DFT-HSE06 run on Be4Si3CN8 (C2) finished: volume = 8 Å³/atom
DFT (LDA) run on Rh2O3(II)-type Al2O3, Al-site Mo, doped with 12.5% molybdenum finished: net spin moment of the cell = 3 μB
HSEsol run on YSc2InN4 (P2/m), neutral In-on-Y antisite defect, 32-atom host supercell finished: computed widest gap near the Fermi level = 1.982 eV, computed gap between filled and empty levels = 1.982 eV
DFT-HSE06 run on FeSO4 (Pmn21), (100) surface, 8.9 Å film (remark: not the ground state) finished: ionization energy = 7.1 eV